adsorbed BCl₃ on a hydroxylated monoclinic ZrO₂(1̄11) slab with 2.3 terminal OH, 2.3 bridging OH and 2.3 H₂O per square nanometre, molecular adsorption, coverage 0.75 nm⁻² by r2SCAN+rVV10 (remark: a bond of the surface opens) → surface preparation energy (distortion to the adsorption geometry) 2.19 eV, E_def(adsorbate) 2.36 eV, interaction energy of the deformed adsorbate and surface -6.71 eV, E_ads,nl (nonlocal dispersion part of the adsorption energy) -0.45 eV, ΔZPE_ads 0.03 eV, largest harmonic wavenumber of the adsorbed species 1194 cm⁻¹
wurtzite gallium mononitride, germanium incorporated on the gallium sublattice paired with lithium incorporated on the gallium sublattice (Ge_Ga–Li_Ga), charge 0, spin 1/2, about Cs symmetry, nucleus: Ge with 4 N at 1.83 to 1.89 Å, part of the defect, 5.12 Å from the atom with the most spin by DD-PBE0 on HSE06 geometries (remark: the isotropic part lacks core polarization) → ⁷³Ge Fermi contact hyperfine interaction 0.05 MHz, b(⁷³Ge) (hyperfine tensor with A∥ = a + 2b) -0.08 MHz
LiF(100), reaction Li* + DME(g) → Li(DME)* (DME = 1,2-dimethoxyethane) at a top Li atom (originally bonded to 5 F), 1.18 nm² surface cell by HSE06-D3(BJ)//r2SCAN+rVV10 (remark: not checked against measurements) → energy of reaction for ligand uptake -0.76 eV
TaF₅ adsorbed on the Si-terminated TaSi₂(101̄2) surface pre-covered by 7.9 Cl nm⁻², surface cell area 1.53 nm² by rev-vdW-DF2 (remark: the surface itself rearranges; the layer rearranges into a lower form than its reference; may include a further rebuilding of the surface) → q_Bader(ads) -0.12 e, adsorption-induced work function change 0.38 eV, highest-frequency harmonic mode of the adsorbate 695 cm⁻¹